Computed values

RPBE run on interstitial F at the coincidence interface of Al3Sc(111) with N-terminated WC-type TaN(0001), one solute atom per 0.87 nm², matched at 1:4 surface cells, rotated by 0°, TaN strained by -1.6% and -1.6% (remark: the same calculation in r2SCAN missed its lab check; an idealized interface, with no sites tried inside the TaN; the fracture surfaces are metastable; the conductor would break within itself first) finished: Rice-Wang change in the work of separation per solute atom (negative if embrittling) (solute on the TaN fracture surface) = -2.63 eV
one-shot HSE06 on r2SCAN+rVV10 orbitals and geometries run on 6-cation-layer (01-11) free-standing slab of La2O3 in the hexagonal P-3m1 phase, indexed on a 3.9 × 3.9 × 6.1 Å cell, 2×1 cell, with 2 × (O added as a peroxide) on each face per 55 Å² cell (remark: not checked against measurements; the k-mesh can miss a band edge) finished: electron affinity (from the bulk band edge, mean of both faces) = 1.42 eV
r2SCAN+rVV10 run on non-crystalline LaAlO3, reaction Al-O + H2O → Al-OH + H-O of one molecule with one Al-O bond, at one 1.76 Å bond picked for a low transition state and for a low product, with the attacked Al bonded to 4 O, and the leaving O to 2 Al and 1 La at angles of 95° and 121° to the bond (remark: barely checked against measurements; a learned potential made the glass; other bonds change too; probably about 0.2 eV too low, to judge by coupled cluster on molecules; the search is unsure in glasses with a metal; the attacked bond doesn't fully break; the energy may include a settling of the glass) finished: transition-state energy (relative to the free gas and the empty glass) = -0.33 eV
HISS run on monoclinic HfO2, Sn replacing Hf neighboring Ta replacing Hf, net spin 1 μB at charge 0 and 0 μB at charge -1 (remark: one charge is never the lowest (negative U); such barriers missed their lab check, and real ones can be far lower) finished: classical capture barrier from the configuration-coordinate curves (electron capture at charge 0) = 0.14 eV, Marcus capture barrier (electron capture at charge 0) = 0.08 eV
HSE06 run on monoclinic ZrO2 (space group P2_1/c), Ta replacing Zr neighboring Y replacing Zr, in its lowest form at each charge (remark: not checked against measurements) finished: change in formation energy at a hydrostatic volume change of -1.5% (charge 0) = 42 meV, change in formation energy at a hydrostatic volume change of +1.5% (charge 0) = -49 meV, change in formation energy at -2% biaxial strain in the (001) plane (charge 0) = 48 meV, change in formation energy at +2% biaxial strain in the (001) plane (charge 0) = -70 meV, change in formation energy at -1% strain under uniaxial stress along [100] (charge 0) = 13 meV, change in formation energy at +1% strain under uniaxial stress along [100] (charge 0) = -15 meV
HISS run on sphalerite (ZnS), Pb replacing Zn, net spin 1 μB at charge +1 and 0 μB at charge 0 finished: mass-weighted displacement ΔQ between the charge states (+1/0) = 1.85 amu^½ Å, largest displacement of an atom between the charge states (+1/0) = 0.12 Å
HSE06 run on hexagonal GaN, Rh interstitial, charge +1, spin 1, about C3v symmetry, nucleus: Rh with 6 N at 2.22 to 2.43 Å and 6 Ga at 2.29 to 2.61 Å, part of the defect and with the most spin finished: net spin on the atom (in its Voronoi cell) = 1.407 electrons, net s spin on the atom (in its PAW sphere) = 0.001 electrons, net p spin on the atom (in its PAW sphere) = 0.001 electrons, net d spin on the atom (in its PAW sphere) = 1.389 electrons
DD-r2SCAN run on bixbyite Y2O3, O self-interstitial, net spin 1 μB at charge -1 and 0 μB at charge -2 (remark: one charge is never the lowest (negative U); such values missed their lab check) finished: vertical emission energy if radiative (electron capture at charge -1) = 2.68 eV, vertical photoionization energy (electron release from charge -2) = 5.85 eV
HSE06 on r2SCAN geometries run on amorphous In-Zn-O with In:Zn = 1:5, In atom (bonded to 4 O; 3.25 Å from the defect) at an O vacancy with one H 4.0 Å away (charge -1; as H on metal; the missing O was bonded to 4 Zn; the metals nearest to the vacant site are In at 1.9 Å, Zn at 2.0 Å, Zn at 2.0 Å, Zn at 2.0 Å and In at 3.2 Å) (remark: such values missed their lab check, which had only other elements; a learned potential made the glass; it may ionize in a larger cell; metals trap two of the electrons, and in HSE06 such forms are almost never as stable as charge +1) finished: quadrupole coupling C_Q of ¹¹⁵In = 174 MHz
r²SCAN run on Zn-site-doped InGaZnO4 (R3m, Sr/(Sr + Zn) = 6.25 at.%, N_Sr = 7.7×10²⁰ cm⁻³), crystal with Ga and Zn in separate layers, periodic array of neutral dopants, at the undoped r2SCAN lattice, site symmetry m, no spin-orbit coupling (remark: not checked against measurements) finished: shift of the valence band edge on doping (aligned at the host's cores) = -0.034 eV, spectral weight kept by the valence band edge = 90 %, share of the valence band edge on Sr = 0.3 %, shift of the conduction band edge on doping (aligned at the host's cores) = 0.050 eV, spectral weight kept by the conduction band edge = 97 %, share of the conduction band edge on Sr = 0.3 %
r2SCAN + T-matrix and Boltzmann transport run on monoclinic Ga2O3, Fe replacing Ga, octahedral Ga site, charge +1, 2 unpaired electrons, no free-carrier scattering, 1e20 defects/cm³, averaged over directions (remark: this method missed its lab check on dopants that give free carriers; the defect's scattering is probably a little low; leaves out scattering by the defect's spin or reorientation; the change in the bonds probably reaches beyond the atoms calculated; probably a little high, from the phonon mesh) finished: reduction of the lattice thermal conductivity at 300 K = 5.3 %, added thermal resistivity at 300 K = 3.0 m K/kW
ωB97M-V//ωB97X-D3(BJ) run on gas-phase ligand exchange between Rh(CH2CHCH2)(CO)2 and GeH4 to form RhH(CO)2 and GeH3CH2CHCH2 (remark: not checked against measurements) finished: transition-state enthalpy at 298 K (relative to the separated reactants, singlet path, step 1 of 2) = 7.9 kJ/mol